Simulation summary

Formula; Symmetry; Case; Functional; Remark; Electron affinity χ [eV]
AuCoF6; -; neutral F vacancy (site 2 of 3) in a sheet, 32-atom cell; DFT-PBEsol; doubtful; 7.32
Rb4KH5 (11-20) surface; R-3m, #166; 4.1 Å thick film; DFT-PBEsol; -; 0.93
Ga3NP2 (010) surface; Imm2, #44; 21.9 Å thick film; DFT-HSE06; -; 4.58
Si4C3Ge (010) surface; Pmc21, #26; 11.3 Å thick film; DFT-HSE06; -; 4.45
ZnInAsTe; R3m; (11-20) surface, 10.7 Å film; DFT (LDA); -; 4.37
RaSrCdSb2 (110) surface; Cmc21, #36; 9.4 Å thick film; HISS; -; 1.96
Ga2SSeTe (010) surface; Cm, #8; 9.7 Å thick film; DFT-PBEsol; -; 4.00
HgZn3S3Se (11-20) surface; R3m, #160; 9.8 Å thick film; HISS; -; 3.83
NaAg2Cl3 (100) surface; I4/mmm, #139; 7.8 Å thick film; AM05; -; 3.28
Cd2SnGeAs4; I-42m; (100) surface, 14.7 Å film; DFT-r2SCAN; -; 4.90
Rb2PdI6 (101) surface; I4/m, #87; 6.3 Å thick film; BLYP; -; 4.73
SrScAgTe3 (010) surface; P21/m, #11; 8.5 Å thick film; HISS+SOC; -; 3.25